We ran r²SCAN+rVV10 on Zr2CuSb3 in P-4m2 and found that its width of the hyperbolic range of photon energy is 0.05 eV, its chroma C* is 2, its lightness L* is 71, its redness a* is 2, its yellowness b* is 0.00 and its least plasma energy over polarisations is 1.84 eV.

When Ti5MoAu2 in P-4m2 is calculated with r²SCAN+rVV10, the width of the hyperbolic range of photon energy is 0.00 eV, the chroma C* is 6, the lightness L* is 83, the redness a* is -1, the yellowness b* is 6 and the least plasma energy over polarisations is 2.30 eV.

We ran r²SCAN+rVV10 on Nb6MoPd in R-3m and found that its width of the hyperbolic range of photon energy is 0.00 eV, its chroma C* is 7, its lightness L* is 85, its redness a* is 1, its yellowness b* is 7 and its least plasma energy over polarisations is 5.78 eV.

We ran r2SCAN on MgAl2Ge3 in P2/m and found that its width of the hyperbolic range of photon energy is 0.00 eV, its chroma C* is 1, its lightness L* is 92, its redness a* is 0.00, its yellowness b* is 1 and its least plasma energy over polarisations is 8.33 eV.

We ran r²SCAN+rVV10 on SnSbTe4 in P-3m1 and found that its width of the hyperbolic range of photon energy is 0.00 eV, its chroma C* is 2, its lightness L* is 87, its redness a* is -1, its yellowness b* is -2 and its share of sunlight that a flat surface absorbs is 32 %.

We ran r2SCAN on CaCu2Si2 in I4/mmm and found that its width of the hyperbolic range of photon energy is 0.00 eV, its lightness L* is 67 and its least plasma energy over polarisations is 5.59 eV.

When CaAs3 in C2/m is calculated with r2SCAN, the width of the hyperbolic range of photon energy is 0.00 eV, the chroma C* is 4, the lightness L* is 70, the redness a* is 0.00, the yellowness b* is -4 and the share of sunlight that a flat surface absorbs is 60 %.

We ran r2SCAN on Mg5Ti2Si2C in P-3m1 and found that its width of the hyperbolic range of photon energy is 0.00 eV, its chroma C* is 1, its lightness L* is 87, its redness a* is 0.00, its yellowness b* is 1 and its least plasma energy over polarisations is 2.40 eV.

When Pt5Ga3 in Cmmm is calculated with r2SCAN, the width of the hyperbolic range of photon energy is 0.00 eV, the chroma C* is 5, the lightness L* is 77, the redness a* is 0.00, the yellowness b* is -5 and the least plasma energy over polarisations is 3.40 eV.

When CaCu2As2 in I4/mmm is calculated with r2SCAN, the width of the hyperbolic range of photon energy is 0.00 eV, the chroma C* is 1, the lightness L* is 71, the redness a* is 0.00, the yellowness b* is -1 and the least plasma energy over polarisations is 3.92 eV.

When ScAuSi in P-6m2 is calculated with r2SCAN, the width of the hyperbolic range of photon energy is 0.00 eV, the chroma C* is 1, the lightness L* is 77, the redness a* is 1, the yellowness b* is 0.00 and the share of sunlight that a flat surface absorbs is 47 %.

We ran r2SCAN on RhTe in Fm-3m and found that its width of the hyperbolic range of photon energy is 0.00 eV, its chroma C* is 5, its lightness L* is 85, its redness a* is -1, its yellowness b* is 5 and its least plasma energy over polarisations is 8.19 eV.

We ran r2SCAN on orthorhombic PtSi in Pnma and found that its width of the hyperbolic range of photon energy is 0.00 eV, its chroma C* is 3, its lightness L* is 70, its redness a* is 0.00, its yellowness b* is -3 and its least plasma energy over polarisations is 4.57 eV.

When Sc3AuHg2N2 in P-3m1 is calculated with r²SCAN+rVV10, the width of the hyperbolic range of photon energy is 0.09 eV, the chroma C* is 2, the lightness L* is 78, the redness a* is 2, the yellowness b* is 1 and the least plasma energy over polarisations is 1.52 eV.

When Ba2Hg2Zn in Immm is calculated with r²SCAN+rVV10, the width of the hyperbolic range of photon energy is 0.00 eV, the chroma C* is 18, the lightness L* is 82, the redness a* is -1, the yellowness b* is 18 and the least plasma energy over polarisations is 2.35 eV.

When NbPdSi in Pnma is calculated with r2SCAN, the width of the hyperbolic range of photon energy is 0.00 eV, the chroma C* is 3, the lightness L* is 78, the redness a* is -2, the yellowness b* is 2 and the least plasma energy over polarisations is 2.69 eV.

We ran r2SCAN on CaNiGa2 in Cmcm and found that its width of the hyperbolic range of photon energy is 0.00 eV, its chroma C* is 6, its lightness L* is 84, its redness a* is -1, its yellowness b* is 6 and its least plasma energy over polarisations is 3.45 eV.

We ran r2SCAN on AlB2-type CrB2 and found that its width of the hyperbolic range of photon energy is 0.00 eV, its chroma C* is 5, its lightness L* is 77, its redness a* is 2, its yellowness b* is 4 and its least plasma energy over polarisations is 3.70 eV.

We ran r²SCAN+rVV10 on Hg4ZrCl6 in P-31m and found that its width of the hyperbolic range of photon energy is 1.16 eV, its chroma C* is 24, its lightness L* is 65, its redness a* is -2, its yellowness b* is 24 and its least plasma energy over polarisations is 0.69 eV.

We ran r2SCAN on ordered YIn0.5Al1.5 in P63/mmc and found that its width of the hyperbolic range of photon energy is 0.00 eV, its chroma C* is 2, its lightness L* is 79, its redness a* is -1, its yellowness b* is 1 and its least plasma energy over polarisations is 3.57 eV.

When Bi3TeS2 in P-3m1 is calculated with r²SCAN+rVV10, the width of the hyperbolic range of photon energy is 0.00 eV, the chroma C* is 9, the lightness L* is 76, the redness a* is 1, the yellowness b* is -9 and the share of sunlight that a flat surface absorbs is 52 %.

When ordered Ba0.5Sr0.5Si2 in I-4m2 is calculated with r2SCAN, the width of the hyperbolic range of photon energy is 0.00 eV, the chroma C* is 12, the lightness L* is 70, the redness a* is 9, the yellowness b* is 7 and the least plasma energy over polarisations is 2.59 eV.

When Pd3Ga5Si in Imm2 is calculated with r2SCAN, the width of the hyperbolic range of photon energy is 0.00 eV, the chroma C* is 8, the lightness L* is 81, the redness a* is 7, the yellowness b* is 4 and the least plasma energy over polarisations is 5.05 eV.

When PtZnSn in R-3m is calculated with r²SCAN+rVV10, the width of the hyperbolic range of photon energy is 0.00 eV, the chroma C* is 23, the lightness L* is 84, the redness a* is 6, the yellowness b* is 22 and the least plasma energy over polarisations is 6.50 eV.

When BaBe2Si2 in I4/mmm is calculated with r2SCAN, the width of the hyperbolic range of photon energy is 0.00 eV, the chroma C* is 7, the lightness L* is 71, the redness a* is 2, the yellowness b* is -7 and the least plasma energy over polarisations is 2.30 eV.

When Ba2Pd2Ge in Fdd2 is calculated with r2SCAN, the width of the hyperbolic range of photon energy is 0.00 eV, the chroma C* is 9, the lightness L* is 75, the redness a* is 5, the yellowness b* is 8 and the share of sunlight that a flat surface absorbs is 48 %.

When LuRh in Pm-3m is calculated with r2SCAN, the width of the hyperbolic range of photon energy is 0.00 eV, the chroma C* is 31, the lightness L* is 77, the redness a* is -5, the yellowness b* is 31 and the least plasma energy over polarisations is 5.02 eV.

We ran r2SCAN on Mg2Pd in I4/mmm and found that its width of the hyperbolic range of photon energy is 0.00 eV, its chroma C* is 10, its lightness L* is 79, its redness a* is 10, its yellowness b* is -2 and its least plasma energy over polarisations is 6.72 eV.

When ZrTe5 in Cmcm is calculated with r²SCAN+rVV10, the width of the hyperbolic range of photon energy is 0.00 eV, the chroma C* is 9, the lightness L* is 70, the redness a* is 6, the yellowness b* is 7 and the share of sunlight that a flat surface absorbs is 53 %.

When NpTc3C in Pm-3m is calculated with r2SCAN, the width of the hyperbolic range of photon energy is 0.00 eV, the chroma C* is 2, the lightness L* is 79, the redness a* is 2, the yellowness b* is 0.00 and the least plasma energy over polarisations is 5.36 eV.

We ran r2SCAN on CaMgSn in Pnma and found that its width of the hyperbolic range of photon energy is 0.00 eV, its chroma C* is 5, its lightness L* is 81, its redness a* is -5, its yellowness b* is 0.00 and its share of sunlight that a flat surface absorbs is 48 %.

When Cs2TiNiH6 in P4/mmm is calculated with r²SCAN+rVV10, the width of the hyperbolic range of photon energy is 0.33 eV, the chroma C* is 6, the lightness L* is 56, the redness a* is -2, the yellowness b* is 6 and the least plasma energy over polarisations is 0.47 eV.